When a neutral zinc-site vacancy (VZn) in CdZnS2 in P3m1, #156 (calculated in a cell of 36 atoms) is calculated with HSEsol, the calculated largest gap near EF is 1.976 eV, the calculated energy gap between occupied and unoccupied states is 0.251 eV and the maximum spin magnetic moment on a single atom is 0.189 μB.

When HfTiSi4 in Amm2, #38 is calculated with AM05, the near-Fermi-level density of states (DOS, window half-width ≈ 0.4 eV) is 0.277 states/eV per atom.

We ran r²SCAN on trigonal BaSi2 (11-20) in P-3m1, #164 (10.1 Å thick film) (remark: doubtful: it includes the strain energy of another functional's geometry) and found that its surface energy per unit area is 0.4 J m-2.

We ran LDA on a substitutional germanium impurity at the antimony site (GeSb) in SbNbS4 in P-6m2, #187 (with 11.1% germanium) and found that its near-Fermi-level density of states (DOS, window half-width ≈ 0.4 eV) is 0.598 states/eV per atom.

When YLu3Ni4Sb4 in P-43m, #215 is calculated with GGA-PBEsol, the transverse elastic wave velocity in the polycrystal is 2.678 km/s and the ΘD (elastic) is 326.4 K.

When a neutral oxygen-site vacancy (VO) (site 2 of 2) in Na2TaNbO6 in R3, #146 (calculated in a cell of 40 atoms) is calculated with GGA-PBE, the mean radial displacement of the defect's first coordination shell (positive outward) is 0.089 Å and the maximum change in position of a host atom is 0.390 Å.

When NaLiS2 (010) in C2/m, #12 (4.6 Å thick film) is calculated with GGA-PBE, the electron affinity (EA) is 3.3 eV.

When PtNiGe2 (010) in P21/m, #11 (5.4 Å thick film) is calculated with GGA-PBEsol, the mean nearest-neighbour distance is 2.357 Å, the film thickness measured between the outermost atomic centers is 3.568 Å and the shortest interatomic distance is 2.298 Å.

When Pt2GeSi (010) in P21/m, #11 (7.3 Å thick film) is calculated with PET-OMAD-S (machine-learned potential), the surface energy per unit area is 1.5 J m-2.

We ran GGA-PBEsol on the (110) surface of SiO2 in C2221 (4.4 Å film) and found that its electron affinity (EA) is 2.8 eV. As measured, SiO2 (amorphous) has an electron affinity of 0.9 eV (300 K, approximate).

When YSc4N5 (110) in I4/m, #87 (10.2 Å thick film) is calculated with PET-MAD-S 1.6 (machine-learned potential), the surface energy per unit area is 2.0 J m-2.

We ran r²SCAN on cotunnite-type SrH2 (001) (18.0 Å thick film) and found that its electron affinity (EA) is 1.0 eV.

We ran GGA-PBE on a neutral nitrogen-site vacancy (VN) (site 2 of 2) in phenacite-type Ge3N4 (calculated in a cell of 28 atoms) (remark: doubtful) and found that its cell spin magnetic moment is 0.391 μB and its maximum spin magnetic moment on a single atom is 0.139 μB.

We ran HSE06@PBE on the (11-20) surface of CuPt-ordered AlGaAs2 in R3m (6.0 Å film) and found that its calculated minimum vertical band gap is 1.025 eV.

We ran LDA on a (110) thin film of ZnSe (ca. 8 Å thick) and found that its valence band maximum below the vacuum level is 5.9 eV.

We ran GGA-PBEsol on a (0001) film of CaMg2Sb2 (about 8 Å thick) and found that its valence band maximum below the vacuum level is 4.0 eV.

We ran PET-OMat-S+D3(BJ) (machine-learned potential) on MgSiO3 (100) in C2/m, #12 (5.2 Å thick film) and found that its surface energy per unit area is 1.2 J m-2.

When the (001) surface of GaAl2 in C2/c (4.6 Å film) is calculated with LDA, the WF is 4.4 eV.

When Ta3S2O2 in Pm, #6 is calculated with GGA-PBEsol, the near-Fermi-level density of states (DOS, window half-width ≈ 0.4 eV) is 0.341 states/eV per atom.

We ran LDA on TiMoSe4 in P-6m2, #187 (remark: doubtful: the average over energy may be far from the value at the Fermi level itself, and can even change the other way) and found that its near-Fermi-level density of states (DOS, window half-width ≈ 0.4 eV) is 0.290 states/eV per atom.

We ran GGA-PBEsol on tetragonal LaC2 (001) (6.5 Å thick film) and found that its surface energy per unit area is 0.9 J m-2.

When Cs2CuNbSe4 (100) in Fddd, #70 (5.7 Å thick film) is calculated with GGA-PBEsol, the surface energy per unit area is 0.8 J m-2.

We ran PET-MAD-S 1.6 (machine-learned potential) on In3GaAs2Sb2 in Cm, #8 and found that its formation energy is -0.3 eV/atom.

We ran GGA-PBEsol on Ni2GeSi (001) in P21/m, #11 (17.0 Å thick film) and found that its surface energy per unit area is 1.6 J m-2.